DFT results

Within GGA-PBEsol, Ag2Zn2TeO6 (C2/m) is found to have an electron band mass of 0.48 mₑ.
Ta2Fe3Mn (R-3m) was studied in HSEsol, where its density of states within about 0.2 eV of the Fermi energy equals 0.503 states/eV per atom, its spin polarization near E_F equals 59.25 % and its max. atomic spin moment m_s equals 3.152 Bohr magnetons.
Within r²SCAN, barium metaniobate (BaNb₂O₆) (C2/m) (-2.4% axial strain in the [001] direction) is found to have a min. optical phonon freq. at Γ (imag. as negative) of 79.29 cm^-1.
iron dicarbide (FeC₂) (Immm) was studied in GGA-PBEsol, where its V/N equals 7.4 Å3/atom.
Within optPBE-vdW, BaRuF6 (R-3m) is found to have a formation energy per atom of -2.80 eV per atom.
Within HSE, Al₃InN₂PAs (Pmm2) is found to have a theoretical band gap E_g of 0.00 eV.
MnGaGe (P4/nmm) (-2.4% axial strain in the [100] direction) was studied in LDA+SOC, where its density of states within about 0.2 eV of the Fermi energy equals 0.720 states/eV per atom, its max. atomic spin moment m_s equals 2.010 Bohr magnetons and its magnitude of the largest atomic orbital magnetic moment equals 0.028 Bohr magnetons. In experiments on unstrained MnGaGe (Cu2Sb type, P4/nmm), the ordered moment is 1.66 μB (for Mn, M(I) site).
Within MACE-MPA-0 (machine-learned potential), TiAg₂ (Cmcm) (remark: not the ground state) is found to have a formation energy per atom of 0.05 eV per atom.